DFT results

compound, symmetry, case, method, remark, result
Pd3Se4, C2/m, -, r²SCAN, -, bulk modulus B0 61 GPa
P2Te3O11, P21/c, -, r2SCANh, -, static dielectric constant κ 14.6
Sb3Se2, C2/m, -, r2SCAN+rVV10, -, bulk modulus B0 46 GPa
Ti3GeO8, I-42m, -, r²SCAN, -, volumetric mass density 4.97 g cm⁻³; decomposition energy ΔEd (compound minus competing phases) 110 meV atom⁻¹; cohesive energy (E_coh) 6.23 eV per atom
ordered Cs0.5Na0.5F, Cmcm, -, BSE on r2SCAN, -, F K-edge linear dichroism 1.71 Mb; BSE core-exciton binding energy of the first F K-edge peak 1.1 eV
intermetallic Ca3Ni4Sn4, Immm, -, r²SCAN, -, "ratio of the second-largest to the largest principal plasma energy 0.86; total solar absorptance of a smooth, flat surface 45 %; daylight transmittance at a film thickness of 10 nm 37 %; −ε1/ε2 at 633 nm 0.28; reflectance at 633 nm 53 %; reflectance contrast between polarisations at 633 nm 8 points"
double perovskite CuSr2TeO6, -, -, Boltzmann equation in r2SCAN+U, -, off-diagonal share of the phonon thermal conductivity at room temperature in an r2SCAN+U BTE calculation 13.00 %; mean fractional linewidth ⟨Γ/ω⟩ at room temperature from the r2SCAN+U phonon Boltzmann equation 4.00 %
Pt4SeS3, I-42m, -, r²SCAN, -, volume 19.4 Å3/atom
Y8P3S4, C2/m, -, r²SCAN, -, "r2SCAN λ⟨ω²⟩ with spin-orbit correction where applied 153 meV²; logarithmic moment ω_log of the Eliashberg spectral function at the r2SCAN level, after any spin-orbit correction 19.5 meV; clean-limit depairing current density 0.00 MA/cm²"
La2FeAlO6, R-3, "temperature: 300, mass of: Al, mass: 55.9", "Boltzmann equation in r2SCAN+U, with Al's mass set to 55.9", without scattering by spins, "average lattice thermal conductivity at room temperature (BTE, r2SCAN+U) with the atomic mass of one element changed 3.48 W/(m K); κL along the highest-κL direction with one element's mass modified (BTE, r²SCAN+U, 300 K) 3.94 W/(m K); r2SCAN+U BTE phonon thermal conductivity κph in the direction of poorest heat conduction at room temperature, with one element's atomic mass changed 3.25 W/(m K); lattice thermal conductivity anisotropy ratio κ_max/κ_min at room temperature (BTE, r2SCAN+U, one element's mass changed) 1.21; average isotopically pure lattice thermal conductivity at room temperature (BTE, r2SCAN+U, atomic mass of one element modified) 3.48 W/(m K); r²SCAN+U phonon BTE thermal conductivity in the a direction at room temperature with a modified mass for one atomic species 3.25 W/(m K)"
niobium gallium nitride (Nb3GaN), Cmcm, -, r²SCAN, -, magnetic moment 0.00 μB per atom
intermetallic Sc12Ni6In, Im-3, -, r²SCAN, the magnetic order is undecided, maximum local magnetic moment 0.07 μB; volume magnetization μ0M 0.07 T; abs((N_↑ − N_↓)/(N_↑ + N_↓)) at EF 21 %; min(E_non-FM) − EFM 3 meV per magnetic atom